A neutral nickel-on-silicon antisite defect in Y2NiAl4Si2 (yttrium nickel aluminum silicide) [I4/mmm] (36-atom cell, chemical potentials of the pure elements) was studied in vdW-DF-C09 (remark: doubtful: it includes the strain energy of another functional's geometry), where its formation energy E_f equals 0.34 eV.

Neutral hydrogen in an interstitial position in Ga4Se3S [Pmn21] (32-atom cell, chemical potentials of the pure elements) was studied in SevenNet-l3i5+D3(BJ) (machine-learned potential), where its formation energy E_f equals 0.40 eV.

Within DFT-PBEsol, a neutral tellurium-on-silver antisite defect in AgCuSnTe3 (silver copper tin telluride) [P21/m] (24-atom cell, chemical potentials of the pure elements) is found to have a formation energy E_f of 0.46 eV.

Within hybrid DFT (HSE06), neutral carbon in an interstitial position in intermetallic MnAu5Cu [P4/mmm] (28-atom cell, chemical potentials of the pure elements) (remark: doubtful: it includes the strain energy of another functional's geometry) is found to have a formation energy E_f of 4.36 eV.

Within r2SCAN+SOC, a neutral missing aluminum atom in intermetallic Ti2RuAl3 [P63/mmc] (36-atom cell, chemical potentials of the pure elements) is found to have a formation energy E_f of 2.55 eV.

Within DFT-PBEsol, a neutral silicon-on-germanium antisite defect (site 2 of 5) in Ge5Si4C [Imm2] (50-atom cell, chemical potentials of the pure elements) is found to have a formation energy E_f of -0.06 eV.

Within vdW-DF3-opt2, a neutral germanium self-interstitial in SnGe13 (tin germanide) [Imm2] (28-atom cell, Sn-rich growth conditions) (remark: doubtful: it includes the strain energy of another functional's geometry) is found to have a formation energy E_f of 3.28 eV.

Within DFT-PBEsol, a neutral missing platinum atom (next to 8 Pt and 4 Rh) in intermetallic Rh3Pt5 [C2] (32-atom cell, Rh-rich growth conditions) is found to have a formation energy E_f of 1.26 eV.

A neutral Rh vacancy (site 1 of 2) in VWRh6 [P-6m2] (24-atom cell, from the pure elements) was studied in PET-OMat-S (machine-learned potential), where its formation energy E_f equals 2.43 eV.

Within r2SCAN+SOC, a neutral Ti vacancy (next to 8 Mo and 6 Ti) in TiMo [Pmmn] (32-atom cell, Ti-rich) (remark: doubtful: it includes the strain energy of another functional's geometry) is found to have a formation energy E_f of 4.05 eV.

A neutral missing zirconium atom (site 1 of 3) in HfZr3WC5 (hafnium zirconium tungsten carbide) [R3m] (30-atom cell, chemical potentials of the pure elements) was studied in hybrid DFT (HSE06) (remark: doubtful: it includes the strain energy of another functional's geometry), where its formation energy E_f equals 10.38 eV.

A neutral missing molybdenum atom (site 2 of 2) in ZnMoO4 (zinc molybdenum oxide) [C2/m] (24-atom cell, chemical potentials of the pure elements) was studied in MS-B86bl (remark: doubtful: it includes the strain energy of another functional's geometry), where its formation energy E_f equals 10.01 eV.